First-principles data

r2SCAN+rVV10 on r2SCAN geometries predicts that (111) cleavage with Si replacing Rh atoms at the fracture plane in cubic Rh (Fm-3m) (4.0 Si atoms/nm² (1 per 4 primitive surface cells), charge-neutral supercell, cleaved between atomic layers 2.19 Å apart) (remark: the same calculation in r2SCAN missed its lab check) has a change in relaxed work of separation per Si atom (bulk-to-surface segregation energy, negative if embrittling) of -0.51 eV and a change in relaxed work of separation ΔW_sep/W_sep,0 relative to the pure crystal of -6.2 %.
RPBE on rescaled PBEsol geometries gives cleavage through a sheet of Si on Co sites in the (0001) plane of Co (P63/mmc) (4.78 Si per nm² or 1 per 4 primitive cells of the plane, neutral cell, cut between atomic planes 1.98 Å apart) (remark: the same calculation in PBEsol missed its lab check) a change in relaxed work of separation per Si atom (bulk-to-surface segregation energy, negative if embrittling) of -0.49 eV and a change in relaxed work of separation ΔW_sep/W_sep,0 relative to the pure crystal of -9.5 %.
PBEsol on rescaled r2SCAN geometries gives (111) cleavage with Si replacing Cu atoms at the fracture plane in cubic Cu (Fm-3m) (4.52 Si atoms/nm² (1 per 4 primitive surface cells), charge-neutral supercell, cleaved between atomic layers 2.06 Å apart) (remark: the same calculation in r2SCAN missed its lab check) a change in relaxed work of separation per Si atom (bulk-to-surface segregation energy, negative if embrittling) of -0.42 eV and a change in relaxed work of separation ΔW_sep/W_sep,0 relative to the pure crystal of -9.4 %.